Calculated properties

Bi2O2S (I4/mmm), (101) face, 10.9 Å thin film
functional: MACE-MPA-0 (machine-learned potential)
surface energy σ: 0.3 J/m^2